{"compound": "Nb6Bi", "space_group": "P4/nmm, tetragonal", "method": "linear response in PBEsol, with spin-orbit coupling", "electron-phonon coupling strength (SOC included)": 1.03}